First-principles data

## Al vacancy on Al-terminated L12 Al3Lu(110), bulk-truncated surface, most stable termination
DFT (PBEsol) results
remark: not checked against measurements; this ideal face wouldn't be stable in equilibrium
effective formation energy (stoichiometric bulk reference, 300 °C): 0.39 eV